{"formula": "indium phosphide", "sg": "F-43m, no. 216", "case": "ordered alloy with Mg substituting for 1 of 8 In atoms, cell formula In7MgP8, SG F-43m, charge 0, tensile axis [111], other σij = 0", "xc": "RPBE", "true tensile stress (at 1% tensile strain) [GPa]": 0.77, "true tensile stress (at 2.5% tensile strain) [GPa]": 1.91, "true tensile stress (at 5% tensile strain) [GPa]": 3.82, "true tensile stress (at 7.5% tensile strain) [GPa]": 5.69, "true tensile stress (at 10% tensile strain) [GPa]": 7.36, "true tensile stress (at 12.5% tensile strain) [GPa]": 8.65}
{"formula": "VC", "sg": "Fm-3m", "case": "in tension along [100], other stresses relaxed", "xc": "r2SCAN", "true tensile stress (at 1% tensile strain) [GPa]": 5.74, "true tensile stress (at 2.5% tensile strain) [GPa]": 13.2}